{"formula": "Ni diffusion along the Σ3(111)[1-10] symmetric tilt GB in fcc Al", "xc": "GGA-PBEsol", "remark": "the same calculation in r2SCAN missed its lab check", "segregation energy from the Al lattice interior, most stable bulk site as reference (negative = stable segregation) [eV]": 0.00}